Computed values

HfB$_{2}$ (hafnium boride) [P6/mmm], Fe at the Hf position | r²SCAN (remark: not checked against measurements; may not be converged with the cell's size) | Fe impurity formation energy, referenced to bulk Fe and bulk Hf: 3.84 eV
monoclinic (P21/c) HfO2 with Si on 6.25% of the cation sites and Ti on 6.25% of the cation sites, stress-free, one quasi-random Hf28Si2Ti2O64 cell | LDA (remark: not checked against measurements; a more distorted form of the stress-free monoclinic phase is lower) | average ion-clamped dielectric constant ε$_{∞}$: 5.06
reaction cyclo[C(CH3)CH2CH2CHCH]* → MeCpH* + H* on Si-terminated HfSi(210) (axes b < c < a), MeCpH: 1-methylcyclopentadiene | harmonic transition-state theory on rev-vdW-DF2 (remark: this method missed its lab check on barriers) | 200 °C forward rate constant, log10(k/s⁻¹): 8.7 | 300 °C forward rate constant, log10(k/s⁻¹): 9.5 | 400 °C forward rate constant, log10(k/s⁻¹): 10.1 | log₁₀(k_−1/s⁻¹), reverse step, per site with θ = 1 for each reacting adsorbate, T = 300 °C: 8.6
amorphous indium gallium oxide with an atomic In:Ga ratio of 2:1, O atom (neighbours Ga at 1.92 Å (which has 5 O), Ga at 1.94 Å (4 O), In at 2.06 Å (5 O)), sample 5, generated by quenching, no defect introduced, smeared by 1 eV, energy axis anchored to the peak position measured for ZnO | LAK with a full core hole on r²SCAN geometries (remark: not checked against measurements; a learned potential made the glass) | X-ray absorption cross-section σ at O K-edge peak 1 of 2: 1.20 Mb | O K-edge XAS intensity at the top of peak 2 of 2 (as a cross section): 0.83 Mb
Sc-doped antipolar orthorhombic Pbca Hf$_{0.5}$Zr$_{0.5}$O$_{2}$ with 12.5% Sc on the cation sites and 3.12% charge-compensating O vacancies on the O sites, Hf$_{14}$Zr$_{14}$Sc$_{4}$O$_{62}$ SQS supercell, one configuration, matched to the polar phase's (111) plane at +2% biaxial strain, own lowest-energy orientation | r²SCAN+rVV10 | ECN(Sc): 6.2 | mean bond length of scandium atoms: 2.146 Å | ECN(Hf): 6.6 | mean bond length of hafnium atoms: 2.135 Å | ECN(Zr): 6.5 | mean bond length of zirconium atoms: 2.152 Å
alpha-Al2O3 [R-3c], vanadium (V, which isn't a vacancy) on Al's site, charge +1, spin 1/2, about C1 symmetry, nucleus: Al with 6 O at 1.83 to 2.00 Å, 2.83 Å from the atom with the most spin | r²SCAN on HSE06 geometries (remark: the sign means little, as η is near 1) | quadrupole coupling constant C$_{Q}$(²⁷Al): -1.95 MHz
the gas-phase ligand exchange RuF5 + BCl3 → RuClF4 + BCl2F | PW6B95-D3(BJ)//ωB97X-D3(BJ) (remark: not checked against measurements) | ΔH$_{r}$(T = 298 K): -127.8 kJ mol⁻¹
amorphous In-Ga oxide (In:Ga = 3:1), O atom (bonded to 3 In and 1 Ga at 1.95 to 2.35 Å), defect-free, quenched sample 8 | HSE06 on r²SCAN geometries (remark: such values missed their lab check; a learned potential made the glass) | ¹⁷O quadrupolar coupling constant C_Q: -1.61 MHz
monoclinic HfO2 [P21/c], In on Hf's site next to Nb on Hf's site, net spin 1 μB at charge +1 and 0 μB at charge 0 | DD-r²SCAN (remark: from an extrapolated curve; such values missed their lab check) | reorganization energy in charge state +1, from the optimized geometry of charge state 0: 1.16 eV | Huang–Rhys factor in charge state +1, starting from the geometry of charge state 0: 36
Mn solute at the Σ13 (510)/[001] symmetrical tilt grain boundary of bcc Mo, solute coverage of one atom per 0.76 nm² | RPBE (remark: only its sign in r2SCAN was checked against measurements) | free-surface minus interface segregation energy per solute atom (Rice-Wang, negative = embrittling), with the most stable site on either fracture surface: -0.52 eV
rock-salt PbSe, Sb at the Pb position, μ$_{i}$ = μ$_{i}$(pure element) for every species | r²SCAN+rVV10 with HSE06 band edges (remark: not checked against measurements) | formation energy with the Fermi level at midgap: 1.12 eV | favoured charge state with the Fermi energy at the middle of the band gap: 1 e
alpha-quartz SiO$_{2}$ [P3$_{2}$21], Sn at the Si position neighboring Zr at the Si position, most favourable atomic arrangement for each defect charge | HSE06 (remark: the pair may not be bound; not checked against measurements) | transition level ε(+1/0) measured from the VBM: 0.39 eV | dε(+1/0)/dP, referenced to the VBM: 150 meV/GPa | d(E$_{C}$ − E$_{T}$)/dp, +1/0 level: -45 meV/GPa